Computed values

a-InGaZnO (In:Ga:Zn = 2:1:1), Ga atom (bonded to 4 O at 1.81 to 1.88 Å), pristine structure from quench run 2
functional: LAK on r²SCAN geometries
remark: such values missed their lab check; a learned potential made the glass; the sign means little, as η is near 1
quadrupole coupling C_Q of ⁷¹Ga: 14.9 MHz

ruthenium monosilicide (RuSi) [Pm-3m], suspended 0.57 nm diameter [100]-oriented nanowire, Ru₃Si₃ per period, 6 atoms in total
functional: PBEsol on rescaled r²SCAN geometries
density of states at the Fermi level: 0.539 states/(eV atom)